Simulation summary

Q: What does r2SCAN meta-GGA give for the 197Au Mössbauer effect in Y$_3$Mg$_3$AuZn$_2$ [P-62m]?
A: The quadrupole splitting ΔE$_Q$ of Au is 0.64 mm/s, the principal EFG component V$_{zz}$ at the Au site is 6.06 ×10²¹ V/m² and the asymmetry parameter η of the Au EFG tensor is 0.00.